DFT results

r2SCAN+rVV10 run on Na2IrBr6 in P-31m, No. 162 finished: site-projected magnetic moment of Ir = 0.49 Bohr magnetons, site-projected magnetic moment of Br = 0.05 Bohr magnetons